1. Zr-doped ZnO (P63mc, 2.78% of Zn sites substituted, 1.2×10²¹ cm⁻³), neutral dopants in a periodic supercell, undoped r2SCAN lattice parameters, without SOC: LAK on r²SCAN geometries (remark: the same calculation in HSE06 missed its lab check) cc component of the optical mass tensor for undoped host bands rigidly filled to the same electron density 0.549 m_e, conductivity effective mass perpendicular to c (pristine host, rigid-band model, same electron density) 0.567 m_e
2. R3m-phase InGaZnO$_{4}$ doped on the Ga site at Nb/(Nb + Ga) = 25 at.% (3.1×10²¹ Nb atoms/cm³), gallium and zinc occupying different crystal layers, neutral dopant superlattice, r2SCAN cell parameters of the undoped host, site symmetry m (C$_{s}$), SOC excluded: LAK on r²SCAN geometries (remark: the same calculation in HSE06 missed its lab check; another form is close in energy, and other methods may prefer it; dopant states pin the Fermi level, so the carrier count is an estimate) cc component of the optical mass tensor for undoped host bands rigidly filled to the same electron density 0.907 m_e, conductivity effective mass perpendicular to c (pristine host, rigid-band model, same electron density) 0.503 m_e
3. R3m-phase InGaZnO$_{4}$ doped on the Ga site at Ta/(Ta + Ga) = 25 at.% (3.1×10²¹ Ta atoms/cm³), crystalline, Ga and Zn in distinct layers, ordered neutral dopants, lattice constants fixed at pristine r2SCAN values, SOC neglected: HSE06 on r²SCAN geometries (remark: this method missed its lab check; dopant states pin the Fermi level, so the carrier count is an estimate) cc component of the optical mass tensor for undoped host bands rigidly filled to the same electron density 0.999 m_e, conductivity effective mass perpendicular to c (pristine host, rigid-band model, same electron density) 0.593 m_e
4. GaN:Te (P6₃mc) with [Te] = 9.2×10²⁰ cm⁻³ (2.08% of N sites), neutral dopants in a periodic supercell, undoped r2SCAN lattice parameters, without SOC: DFT-r2SCAN (remark: the same calculation in HSE06 missed its lab check) cc component of the optical mass tensor for undoped host bands rigidly filled to the same electron density 0.389 m_e, conductivity effective mass perpendicular to c (pristine host, rigid-band model, same electron density) 0.437 m_e
5. Si3Ge (P-4m2) with Ga on 3.12% of the Ge sites (3.8×10²⁰ cm⁻³), ordered alloy, periodic array of neutral dopants, at the undoped r2SCAN lattice, no spin-orbit coupling: TASK on r²SCAN geometries (remark: the same calculation in HSE06 missed its lab check) c-axis optical effective mass of the pure host with the Fermi level rigidly shifted to give the same hole density 0.293 m_e, rigid-band in-plane (⊥ c) optical effective mass of the undoped host at the same hole density 0.296 m_e
6. tetragonal SnO$_{2}$ (P42/mnm) with 2.08% of the O atoms replaced by Br (1.1×10²¹ cm⁻³), periodic array of neutral dopants, at the undoped r2SCAN lattice, site symmetry m, no spin-orbit coupling: LAK on r²SCAN geometries (remark: the same calculation in HSE06 missed its lab check; another form is close in energy, and other methods may prefer it) cc component of the optical mass tensor for undoped host bands rigidly filled to the same electron density 0.358 m_e, conductivity effective mass perpendicular to c (pristine host, rigid-band model, same electron density) 0.439 m_e
7. 2H-MoSe$_{2}$ (P63/mmc) with a substitutional Ta_Mo density of 6.7×10²⁰ cm⁻³ (4.17% of the Mo sublattice), non-SOC calculation, bulk layered phase, ordered array of charge-neutral dopants, undoped lattice constants from r2SCAN+rVV10: TASK on r²SCAN+rVV10 geometries (remark: the same calculation in HSE06 missed its lab check) c-axis optical effective mass of the pure host with the Fermi level rigidly shifted to give the same hole density 1.22 m_e, rigid-band in-plane (⊥ c) optical effective mass of the undoped host at the same hole density 0.854 m_e
8. As-substituted 2H-WSe$_{2}$ (P63/mmc, 6.25% of the Se sublattice, 2.0×10²¹ dopants/cm³), non-SOC calculation, bulk layered phase, ordered array of charge-neutral dopants, undoped lattice constants from r2SCAN+rVV10: LAK on r²SCAN+rVV10 geometries (remark: the same calculation in HSE06 missed its lab check) c-axis optical effective mass of the pure host with the Fermi level rigidly shifted to give the same hole density 1.44 m_e, rigid-band in-plane (⊥ c) optical effective mass of the undoped host at the same hole density 0.738 m_e
9. InGaZnO4 (R3m) with Si on 25% of the Zn sites (3.1×10²¹ cm⁻³), crystal with Ga and Zn in separate layers, periodic array of neutral dopants, at the undoped r2SCAN lattice, no spin-orbit coupling: LAK on r²SCAN geometries (remark: the same calculation in HSE06 missed its lab check) cc component of the optical mass tensor for undoped host bands rigidly filled to the same electron density 1.04 m_e, conductivity effective mass perpendicular to c (pristine host, rigid-band model, same electron density) 0.694 m_e
10. O-doped GaN (P63mc, 2.78% of N sites substituted, 1.2×10²¹ cm⁻³), neutral dopants in a periodic supercell, undoped r2SCAN lattice parameters, without SOC: LAK on r²SCAN geometries (remark: the same calculation in HSE06 missed its lab check) cc component of the optical mass tensor for undoped host bands rigidly filled to the same electron density 0.427 m_e, conductivity effective mass perpendicular to c (pristine host, rigid-band model, same electron density) 0.478 m_e
11. Sn-doped GaN (P63mc, 2.78% of Ga sites substituted, 1.2×10²¹ cm⁻³), neutral dopants in a periodic supercell, undoped r2SCAN lattice parameters, without SOC: TASK on r²SCAN geometries (remark: the same calculation in HSE06 missed its lab check) cc component of the optical mass tensor for undoped host bands rigidly filled to the same electron density 0.409 m_e, conductivity effective mass perpendicular to c (pristine host, rigid-band model, same electron density) 0.465 m_e
12. P-doped 4H-SiC (P6₃mc, 0.781% of Si sites substituted, 3.8×10²⁰ cm⁻³), periodic supercell, dopant charge state q = 0, k site next to 4 C, undoped r2SCAN cell parameters, site point group 3m, SOC not included: TASK on r²SCAN geometries (remark: the same calculation in HSE06 missed its lab check; another form is close in energy, and other methods may prefer it) cc component of the optical mass tensor for undoped host bands rigidly filled to the same electron density 0.404 m_e, conductivity effective mass perpendicular to c (pristine host, rigid-band model, same electron density) 0.384 m_e
13. 2H-MoS$_{2}$ (P63/mmc) with a substitutional Ta_Mo density of 7.7×10²⁰ cm⁻³ (4.17% of the Mo sublattice), non-SOC calculation, bulk layered phase, ordered array of charge-neutral dopants, undoped lattice constants from r2SCAN+rVV10: r²SCAN on r²SCAN+rVV10 geometries (remark: the same calculation in HSE06 missed its lab check) c-axis optical effective mass of the pure host with the Fermi level rigidly shifted to give the same hole density 1.07 m_e, rigid-band in-plane (⊥ c) optical effective mass of the undoped host at the same hole density 0.781 m_e
14. 2H-MoSe2 (P63/mmc) with V on 12.5% of the Mo sites (2.0×10²¹ cm⁻³), bulk layered crystal, periodic array of neutral dopants, at the undoped r2SCAN+rVV10 lattice, no spin-orbit coupling: TASK on r²SCAN+rVV10 geometries (remark: the same calculation in HSE06 missed its lab check) c-axis optical effective mass of the pure host with the Fermi level rigidly shifted to give the same hole density 1.59 m_e, rigid-band in-plane (⊥ c) optical effective mass of the undoped host at the same hole density 0.857 m_e
15. P-doped 4H-SiC (P6₃mc, 0.781% of C sites substituted, 3.8×10²⁰ cm⁻³), periodic supercell, dopant charge state q = 0, k site next to 4 Si, undoped r2SCAN cell parameters, site point group 3m, SOC not included: DFT-r2SCAN (remark: the same calculation in HSE06 missed its lab check; another form is close in energy, and other methods may prefer it) cc component of the optical mass tensor for undoped host bands rigidly filled to the same electron density 0.450 m_e, conductivity effective mass perpendicular to c (pristine host, rigid-band model, same electron density) 0.389 m_e
16. P-substituted 2H-WSe$_{2}$ (P63/mmc, 6.25% of the Se sublattice, 2.0×10²¹ dopants/cm³), non-SOC calculation, bulk layered phase, ordered array of charge-neutral dopants, undoped lattice constants from r2SCAN+rVV10: TASK on r²SCAN+rVV10 geometries (remark: the same calculation in HSE06 missed its lab check) c-axis optical effective mass of the pure host with the Fermi level rigidly shifted to give the same hole density 1.58 m_e, rigid-band in-plane (⊥ c) optical effective mass of the undoped host at the same hole density 0.708 m_e